Simulation summary

Task: estimate the HSE06 (VASP, unrelaxed, k points: 2) result for P for Si in plane 4 (site 1, with 4 Si as neighbours) at a contact of amorphous Ni0.50(Si,Ge)0.50 on Si0.5Ge0.5, sample 3.
Answer: segregation energy relative to the bulk -0.62 eV and change in electron Schottky barrier height -0.653 eV

Task: estimate the HSE06+SOC result for sample 2 of the contact of amorphous Ti0.33Si0.67 on silicon with Si replaced by Al at plane 4, site 4 (4 Si neighbours).
Answer: segregation energy relative to the bulk -0.6 eV and change in electron Schottky barrier height 0.820 eV

Task: estimate the HSE06+SOC result for Se for Si in plane 3 (site 2, with 4 Si as neighbours) at a contact of amorphous Ni0.50Si0.50 on Si, sample 4.
Answer: segregation energy relative to the bulk -1.46 eV and change in electron Schottky barrier height -0.949 eV

Q: What does HSE06 (our DFT code, free layers: 6, k points: 12, layers: 8) give for oxygen on Pd(111) at +10% strain?
A: The O adatom adsorption energy (1/4 ML) is -1.07 eV and the work function change at 1/4 ML is 0.58 eV.

Task: estimate the r²SCAN (VASP, relaxed) result for the boron interstitial at site 2 (1 Ti and 2 Si neighbours) in an amorphous Ti0.50Si0.50 contact layer on silicon (sample 4).
Answer: segregation energy relative to the bulk -0.77 eV, change in electron Schottky barrier height 0.230 eV and volume increase due to the dopant 15.2 Å^3

Q: What does LDA (CP2K, on a learned potential's structure) give for a Σ13(134) grain boundary in Cu with O for its roomy atom and its tight atom taken out?
A: The specific grain boundary resistance is 0.726 fΩ m².

Task: estimate the r²SCAN (our DFT code, on a learned potential's structure, mesh ang: 32) result for the rhodium Σ11(113) boundary hosting boron in interstitial void no. 1.
Answer: segregation energy per defect -0.65 eV and grain-boundary energy γGB -0.38 J/m²

Task: estimate the r²SCAN result for a Σ3(111) grain boundary in Mo with C in hole 1, in a 3-fold cell.
Answer: segregation energy per defect -2.42 eV, grain-boundary energy γGB 1.31 J/m², excess volume Vex 0.347 angstrom and specific grain boundary resistance 0.781 fΩ m²

Q: What does CCSD(T) at the basis limit give for the insertion reaction BF + ClH2Si–Cl → ClH2Si–BF–Cl?
A: The precursor complex binding energy is 5.73 kJ mol⁻¹, the insertion TS energy relative to isolated reactants is 44.87 kJ mol⁻¹ and the ΔEr is -164.94 kJ mol⁻¹.

Task: estimate the BEEF-vdW (VASP) result for O* on Rh_ML/Pt(111) after O2 exposure (3 L, T = 350 K).
Answer: adsorption energy of the last O atoms added -1.82 eV and average adsorption energy per O atom -2.09 eV

Task: estimate the r²SCAN (VASP, free layers: 2, k points: 12, layers: 4) result for oxygen on a monolayer of Re on Ir(111) at +2% strain.
Answer: O adatom adsorption energy (1/4 ML) -3.69 eV and work function change at 1/4 ML -0.10 eV

Q: What does CCSD(T) (PySCF, basis: def2-TZVPD) give for the reaction in which F3Si–CH2CHF2 eliminates CH2CHF?
A: The activation energy barrier is 1.410 eV.

Task: estimate the HSE06+SOC result for the S dopant occupying the Ge position surrounded by 6 Ti and 2 Si within amorphous Ti0.50(Si,Ge)0.50 in contact with Si0.5Ge0.5 (site 11 of sample 10).
Answer: segregation energy relative to the bulk -2.64 eV and change in electron Schottky barrier height -0.05 eV

Q: What does HSE06 (VASP) give for O2 on a monolayer of Mo on W(110), with oxygen at 3/8 ML, beside the pair?
A: The ΔE‡(O2 dissociation) is 0.10 eV, the reaction energy for dissociative O2 adsorption is -6.92 eV and the work function Φ before O2 reaches the surface is 5.07 eV.

Q: What does the mean of r²SCAN and BEEF-vdW give for O_ads on Cu/Pt(111) capped with one monolayer of Pd (strain = -1%)?
A: The O adatom adsorption energy (1/4 ML) is -0.86 eV, the O adsorption energy (θ = 1/4 → 1/2 ML) is -0.39 eV and the energy cost of switching the first and second atomic layers with O on the surface is -0.15 eV per atom.

Q: What does HSE06 (VASP, on a learned potential's structure, mesh: 2) give for B hopping along Si⁰-Si³⁺-S(for O) at a Si(110)/SiO2 interface, model F (entry 1: Si-Si 2.39 Å, Si-O-Si 120°) at -3.0% strain with charge +1?
A: The reaction energy of the hop is -0.320 eV.

Q: What does r²SCAN (VASP, on a learned potential's structure, cutoff ev: 450, mesh ang: 32, semicore: True) give for the S-substituted (10-14) grain boundary of Ru (large-volume site)?
A: The segregation energy per defect is -1.44 eV and the grain-boundary energy γGB is 1.03 J/m².

Task: estimate the r²SCAN result for Sb substituting for Ge in plane 4 (site 3, 1 Ge and 3 Si neighbors) at the a-Ti0.50(Si,Ge)0.50/Si0.5Ge0.5 interface, sample 6.
Answer: volume increase due to the dopant 7.87 Å^3, residual energy following removal of the dopant impurity 0.0028 eV and magnitude of the volume change remaining once the dopant is removed 0.31 Å^3

Task: estimate the r²SCAN (VASP, on a learned potential's structure, cutoff ev: 450, mesh ang: 45) result for a Σ3(110) twist grain boundary in Cu.
Answer: grain-boundary energy γGB 0.819 J/m²

Q: What does LDA (VASP, on a learned potential's structure, mesh ang: 32) give for model 2 of the (10-14) boundary between Ru grains with the most tightly packed atom removed?
A: The segregation energy per defect is -2.51 eV and the grain-boundary energy γGB is 2.417 J/m².

Q: What does HSE give for the arsenic jump along Si(1+)-Si(1+)-O in model A of the SiO2/Si(110) interface (entry 29: Si-Si distance 2.38 Å, Si-O-Si angle 143°) with an applied strain of -1.2%?
A: The E_form vs. the atom in crystalline Si is 2.79 eV, the reaction energy of the hop is 0.780 eV and the migration energy is 1.22 eV.

Q: What does r²SCAN (VASP, relaxed, cells: 2, spin orbit: False) give for sample 3 of the contact of amorphous Pt0.50Si0.50 on silicon with Si replaced by As at plane 4, site 1 (4 Si neighbours)?
A: The segregation energy relative to the bulk is -0.86 eV, the change in electron Schottky barrier height is -0.961 eV and the volume increase due to the dopant is 2.95 Å^3.

Q: What does a tunnelling model on HSE06+SOC give for wide sample 1 of the Si/amorphous Ti0.50Si0.50 interface with As in place of Si at site 7 of layer 2 (surrounded by 2 Ti and 4 Si)?
A: The log10(ρc [Ω·cm²]) is -9.34.

Q: What does LDA (SIESTA, on a learned potential's structure, single-ζ) give for the ruthenium (10-13) grain boundary co-doped with oxygen (interstitial site 1), carbon (loose substitutional site) and sulfur (tight substitutional site)?
A: The specific grain boundary resistance is 1.213 fΩ m².